DFT results

[r²SCAN+U] sodium dineptunate in C2/m, No. 12: enthalpy of formation = -2.77 eV atom⁻¹ [measured: Na2Np2O7 (phase not stated): formation enthalpy = -2894 kJ/mol, or -2.7268 eV/atom (298.15 K)]
[r²SCAN+rVV10] Ba3PdBi2 in Pnma: enthalpy of formation = -1.05 eV atom⁻¹
[r2SCAN meta-GGA] SrIr4In8 in I4/mmm: enthalpy of formation = -0.27 eV atom⁻¹
[r2SCAN meta-GGA] CaAu2Ge in Pnma: enthalpy of formation = -0.58 eV atom⁻¹
[r²SCAN+rVV10] C10H8Cl4N2Zn in P-1: enthalpy of formation = -0.22 eV atom⁻¹
[r²SCAN+U] Nb₂Cr₂BaO₁₁ in C2, No. 5: enthalpy of formation = -2.54 eV atom⁻¹
[r²SCAN+rVV10] Ba₂SiTe₄ in Pnma, No. 62: enthalpy of formation = -1.23 eV atom⁻¹
[r2SCAN meta-GGA] Bi₂Au₂Ag in P4/mbm, No. 127: enthalpy of formation = 0.08 eV atom⁻¹
[r²SCAN+U+rVV10] NaMnBr2Cl in Cmcm: enthalpy of formation = -1.57 eV atom⁻¹
[r2SCAN meta-GGA] IrCoRbS₃ in P2₁/m, No. 11: enthalpy of formation = -0.73 eV atom⁻¹
[r2SCAN meta-GGA] GaY₅Se₄ in I4/m, No. 87: enthalpy of formation = -1.83 eV atom⁻¹
[r²SCAN+rVV10] K2AgBi in Cmcm: enthalpy of formation = -0.40 eV atom⁻¹